First-principles data

Nb (niobium metal) [Im-3m, #229], freestanding (110) thin film (t = 0.7 nm), slab of 3 atomic layers, ordered F adlayer (6.4 atoms/nm²) on the top surface / RPBE on rescaled r2SCAN geometries (remark: not checked against measurements) / adsorption energy per F atom (against ½ F2, negative if bound, without zero-point energy): -4.39 eV
bare Si(100) in the p(2×2) buckled-dimer reconstruction, N atom (in C4H12NSi; bonded to 2 C and Si, and to Si of the surface) of reacted SiH2(NEt2)2 (split into C4H12NSi (on Si) and C4H10N (on Si)), coverage 0.42 × 10¹⁴ cm⁻² / HSE06 ΔSCF on r2SCAN+rVV10 geometries (remark: its lab check passed, but had no case like this; other products may be lower) / core-level N 1s binding energy (from the vacuum level of the adsorbate-free surface, calibrated to one measured line): 405.21 eV
amorphous SiO2 with 4.1 Si-CH3 per nm², band of the antisymmetric Si-C stretch of CH3 bonded to Si (mixed with the rock of CH3 bonded to Si; motion of the slab's own bonds; one mode per cell), cell area 1.5 nm² / rev-vdW-DF2 (remark: one small patch, and a learned potential made the glass) / mean length of the stretching bonds: 1.856 Å
N2O on the hfac-covered Ir(111) surface (1.9 hfac nm⁻²), 1.61 nm² cell, hfac: hexafluoroacetylacetonate / rev-vdW-DF2 (remark: this method missed its lab check on clean surfaces; the clean surface's cell may differ in width) / change in adsorption energy from the clean surface (positive if weaker): 0.12 eV
luzonite Ga3AlAs4, Sr-on-Al substitution, ordered phase of the alloy / DD-RSH-CAM (remark: a lower state may be missing; this method missed its lab check) / lowest stable charge: -1 e
Ga on Mo's site in amorphous MoN, mean over sites / PBEsol on r2SCAN geometries (remark: not checked against measurements; a learned potential made the glass; other atoms move most in some hops; only 2 sites gave a value; sites were chosen for an easy hop of the host's atom) / barrier to hop into a neighbouring Mo vacancy: 0.64 eV
the transition state of the gas-phase ligand exchange CuI + SiCl4 → CuCl + SiCl3I, singlet path / ωB97X-D3(BJ) / Si-I distance (forming bond): 3.30 Å / Si-I Mayer bond order (forming bond): 0.20
amorphous 5:1:6 indium-gallium-zinc oxide, 36 Zn atoms, pristine structure from quench run 6 / HSE06 on r2SCAN geometries (remark: such values missed their lab check; a learned potential made the glass) / mean size of the quadrupole coupling C_Q of ⁶⁷Zn (over all): 21.5 MHz / mean size of the quadrupole coupling C_Q of ⁶⁷Zn (over the 31 bonded to 4 O): 22.1 MHz / mean size of the quadrupole coupling C_Q of ⁶⁷Zn (over the 5 bonded to 5 O): 17.8 MHz